Computed values

Task: estimate the HSE06 result for AlZn2Ni3 (Cmmm).
Answer: ΔE_f -0.41 eV/atom

Task: estimate the PBEsol result for Cu2CaSiSe4 (I-42m).
Answer: ΔE_f -0.67 eV/atom

Task: estimate the SG4 result for Sn2SrGe2 (P-3m1).
Answer: ΔE_f -0.31 eV/atom

Task: estimate the LDA result for SnHg7 (Fm-3m).
Answer: ΔE_f 0.02 eV/atom

Q: What does LDA give for Zr2VSe6 (P-31m) (remark: doubtful: it includes the strain energy of another functional's geometry)?
A: The ΔE_f is -1.05 eV/atom.

Task: estimate the MS-B86bl result for RuVAs (F-43m).
Answer: ΔE_f -0.42 eV/atom

Task: estimate the LAK result for Ga2Rh3Nb (P4/mmm) (remark: doubtful: it includes the strain energy of another functional's geometry).
Answer: ΔE_f -0.64 eV/atom

Task: estimate the PET-OMat-S (machine-learned potential) result for NiPt3Fe2 (C2/m).
Answer: ΔE_f -0.22 eV/atom

Task: estimate the r2SCAN+D3(BJ) result for GaAl2NP2 (Imm2) (remark: doubtful: it includes the strain energy of another functional's geometry).
Answer: ΔE_f -0.70 eV/atom

Q: What does HSE06 give for Zr3C2N (P-3m1) (remark: doubtful: it includes the strain energy of another functional's geometry)?
A: The ΔE_f is -1.35 eV/atom.

Q: What does r2SCAN+D3(BJ)-ATM+SOC give for InAlRaBr6 (R3)?
A: The ΔE_f is -1.63 eV/atom.

Task: estimate the optB88-vdW result for Y3PtGa3Si2 (P-62m).
Answer: ΔE_f -0.81 eV/atom

Task: estimate the HSE06 result for Sn2ZrSe6 (C2/m) (remark: doubtful: it includes the strain energy of another functional's geometry).
Answer: ΔE_f -0.73 eV/atom

Task: estimate the PBEsol result for Pb2Co2ZrLa (P-3m1).
Answer: ΔE_f -0.30 eV/atom

Task: estimate the r2SCAN result for AgAsSe (P-3m1).
Answer: ΔE_f 0.05 eV/atom

Task: estimate the PET-MAD-S 1.6 (machine-learned potential) result for WScN3 (Pm).
Answer: ΔE_f -1.15 eV/atom

Task: estimate the PBEsol result for Zn2Ni2LaMg (P-3m1).
Answer: ΔE_f -0.27 eV/atom

Task: estimate the r2SCAN+rVV10 result for ordered Ge0.25Sn0.75S1.75Se0.25 (P3m1).
Answer: ΔE_f -0.49 eV/atom

Task: estimate the HSE06 result for GaSb (Pa-3) (remark: doubtful: it includes the strain energy of another functional's geometry).
Answer: ΔE_f -0.12 eV/atom
In the lab, GaSb (ZnS type, F-43m) shows a formation enthalpy of -41.7 kJ/mol (298 K).

Q: What does r2SCAN+SOC give for AuSrBaGe (R3m)?
A: The ΔE_f is -0.65 eV/atom.

Q: What does HSE06 give for ordered CdS0.2Se0.8 (I-4)?
A: The ΔE_f is -0.77 eV/atom.

Task: estimate the r2SCAN result for Al2GaBP4 (Amm2).
Answer: ΔE_f -0.43 eV/atom

Q: What does PBEsol give for Al2InP2N (Imm2)?
A: The ΔE_f is -0.53 eV/atom.

Q: What does PBEsol give for Ge6SiO8 (F-43m)?
A: The ΔE_f is -1.54 eV/atom.